| Compound | Symmetry | experiment | Theory | Lattice constant a [Å] | Density [g/cm³] | Mean distance to the nearest neighbour [Å] | Mean distance from Se to its 4 nearest neighbours [Å] |
|---|---|---|---|---|---|---|---|
| cubic CdSe | F-43m | a = 6.04 Å (zincblende), density 5.66 g/cm³ (zinc blende) | DFT-r2SCAN | 6.143 | 5.484 | 2.660 | 2.660 |